Formula	Symmetry	System	Functional	Remark	Result	measured
GaAlNAs	R3m, rhombohedral	strained +3.6% in shear between [0001] and [11-20]	HSE06	-	calculated band gap 0.00 eV	-
Si5CGe4	R3m, rhombohedral	-2% uniaxial deformation along [0001]	PBEsol	-	volume 18.8 Å³ per atom	-
FrCsPb2F6	Fm-3m, cubic	-2.4% biaxial strain parallel to (111)	B3LYP	-	calculated smallest direct gap 4.342 eV; energy relative to the unstrained cell 4.385 meV/atom; mean in-plane stress, positive in tension -1.220 GPa	-
ordered Zr0.5Ti0.5PdCuIn	P-4m2, tetragonal	-	r2SCAN	-	calculated band gap 0.00 eV	-
Y2IrRh	Fm-3m, cubic	-	vdW-DF-cx	doubtful: it includes the strain energy of another functional's geometry	energy of formation -0.86 eV per atom	-
In2SbTe	P4/mmm	-	HSE06	-	volume 28.8 Å³ per atom	-
MgPb2Se3	P-3m1	-	r²SCAN+rVV10	-	calculated band gap 0.69 eV	-
AgAuI2	P63/mmc	-	PBEsol	-	mean electron mass 0.23 electron masses	-
Hf3ZrN3	R3m, rhombohedral	-	HSE06	-	volume 13.4 Å³ per atom	-
MoGaB4	P6/mmm, hexagonal	-	PBEsol	-	resistivity times mean free path, ρλ (along c) 9.354 10⁻¹⁶ Ω m²	-
MnCo	Pm-3m, cubic	+3.6% biaxial strain parallel to (110)	PBEsol	-	volume 11.6 Å³ per atom	-
ordered Sc0.5In0.5N	Pmn2_1, orthorhombic	-	LDA	-	mean electron mass 0.36 electron masses	-
HfV3S3Se5	Pm	on the lattice of HfPt3S3Se5	HSE06+D3(BJ)	-	density of states within about 0.4 eV of the Fermi level 0.295 states/eV per atom; spin polarisation near the Fermi level 38.83 %; largest spin moment on one atom 1.635 μB	-
YVO4	I41/a	on the lattice of ScVO4	HSE03	-	calculated band gap 4.16 eV	unstrained YVO4 (I41/amd): optical gap 4.0 eV (approximate absorption edge)
Nb3VMo4	P4/mmm	-	PET-OMat-S (machine-learned potential)	-	elastic constant C44 32.25 GPa; Poisson's ratio (Hill average) 0.389; longitudinal speed of sound in a polycrystal 5.560 km/s; transverse speed of sound in a polycrystal 2.370 km/s; elastic Debye temperature 314.3 K	-
RhPt5	C2/m	+1.2% uniaxial strain along [100]	HSE06	-	calculated band gap 0.00 eV	-
ordered BeBr1.5Cl0.5	P1, triclinic	-	SevenNet-l3i5+D3(BJ) (machine-learned potential)	-	highest zone-centre vibration of the computed cell 621.1 cm⁻¹	-
CuPS	Pnma, orthorhombic	-	PBEsol	-	density of states within about 0.4 eV of the Fermi level 0.124 states/eV per atom	-
BaZnOS	P6_3mc, hexagonal	-	r²SCAN+D3(BJ)-ATM	-	lowest optical phonon at the zone centre (negative if imaginary) 51.88 cm⁻¹; mean electronic relative permittivity 4.592; long-wavelength refractive index (mean over directions) 2.143; birefringence (extraordinary less ordinary index) -0.200	-
BP	P6_3/mmc, hexagonal	-	rSCAN	doubtful: it includes the strain energy of another functional's geometry	energy relative to the zinc blende structure 1332 meV/atom	-
anatase HfO2	I4_1/amd, tetragonal	-	r2SCAN	-	lowest optical phonon at the zone centre (negative if imaginary) 119.5 cm⁻¹	-
AgHg2AlO4	I-42m, tetragonal	-	r2SCAN	-	volume 15.0 Å³ per atom	-
ZnS	P3m1, trigonal	+2% biaxial strain parallel to (10-10)	EV93	-	calculated smallest direct gap 2.564 eV	unstrained ZnS (sphalerite, F-43m): band gap 3.7 eV (0 K)
Cd5Sn3Se8	R-3m, rhombohedral	+3% biaxial strain parallel to (0001)	r2SCAN	-	density of states within about 0.4 eV of the Fermi level 0.138 states/eV per atom; energy relative to the unstrained cell 12.40 meV/atom; mean in-plane stress, positive in tension 2.637 GPa	-